MoPd12In3 (P4/mmm, tetragonal) was studied in r²SCAN, where its E_form equals -0.38 eV/atom. Bi3HfNbO9 (P21, monoclinic) was studied in r2SCAN+SOC, where its spin-orbit-induced spin splitting in the valence band equals 3 meV, its energy separation of the spin-split conduction bands equals 180 meV and its SOC-induced spin-splitting parameter α (conduction band) equals 0.92 eV Å. Tl5Ag3(P2S6)2 (C2/c, monoclinic) was studied in r2SCAN+rVV10 shifted to the HSE06 gap, where its long-wavelength refractive index equals 2.56, its clamped-ion dielectric permittivity ε(∞) equals 6.54, its real refractive index (589 nm) equals 2.74, its birefringence in the long-wavelength limit equals 0.092, its Δn(589 nm) equals 0.108 and its direct-transition absorption onset at α = 1 × 10⁴ cm⁻¹ equals 2.79 eV. Within r²SCAN, Sc6Ni5Cu (Cmmm, orthorhombic) is found to have a 11 component of the elastic stiffness tensor in Voigt notation of 178 GPa, a 12 component of the elastic stiffness tensor in Voigt notation of 78.0 GPa, a 13 component of the elastic stiffness tensor in Voigt notation of 83.3 GPa, a 22 component of the elastic stiffness tensor in Voigt notation of 178 GPa, a 23 component of the elastic stiffness tensor in Voigt notation of 82.9 GPa and a 33 component of the elastic stiffness tensor in Voigt notation of 174 GPa. Within r²SCAN, Sr2Ni2Sn2N (C2/m) is found to have a V/N of 21.6 Å3/atom. Within r²SCAN, Li3AuGa2 (I41/amd) is found to have an imaginary dielectric function ε_2 (interband only) at 3 eV of 4.5 and an imaginary dielectric function ε_2 (interband only) at 5 eV of 7.3. Within r²SCAN, Ca2Ac3NpN6 (P-1, triclinic) is found to have a magnetisation μ_0M of 0.11 T. TlCaErBr6 (P-31c) was studied in r2SCAN+rVV10, where its basal-plane hole effective mass equals 0.82 mₑ and its c-axis hole effective mass equals 0.77 mₑ.